{"formula": "amorphous InGaZnO4", "case": "Zn atom (neighbours O at 1.91, 1.97, 2.04 and 2.12 Å; nearest metal Ga at 3.00 Å; 7.98 Å from the defect) at an O vacancy holding one H (charge 0; as H on metal; the missing O was bonded to 3 In and 1 Zn; nearest metals In at 2.1 Å, Zn at 2.3 Å, In at 2.5 Å, In at 2.8 Å and Ga at 3.0 Å)", "xc": "LAK on r2SCAN geometries", "remark": "not checked against measurements; a learned potential made the glass; the isotropic part lacks core polarization; this form is never the stable one in HSE06", "isotropic HFCC of ⁶⁷Zn [MHz]": 22.5, "principal value of A(⁶⁷Zn) with the smallest magnitude [MHz]": 21.3, "principal ⁶⁷Zn HFCC (middle in magnitude) [MHz]": 21.6, "largest-magnitude principal component of the zinc-67 hyperfine interaction [MHz]": 24.8}
{"formula": "amorphous Ga-Zn oxide (Ga:Zn = 1:1)", "case": "Zn atom (neighbours O at 1.89, 1.93 and 1.97 Å; nearest metal Ga at 2.77 Å; 3.61 Å from the defect) at an O vacancy holding one H (charge 0; as H on metal; the missing O was bonded to 1 Ga and 3 Zn; nearest metals Zn at 2.0 Å, Zn at 2.0 Å, Ga at 2.0 Å, Zn at 2.1 Å and Zn at 3.6 Å)", "xc": "LAK on r2SCAN geometries", "remark": "not checked against measurements; a learned potential made the glass; the isotropic part lacks core polarization; this form is never the stable one in HSE06", "isotropic HFCC of ⁶⁷Zn [MHz]": 149, "principal value of A(⁶⁷Zn) with the smallest magnitude [MHz]": 138, "principal ⁶⁷Zn HFCC (middle in magnitude) [MHz]": 139, "largest-magnitude principal component of the zinc-67 hyperfine interaction [MHz]": 171}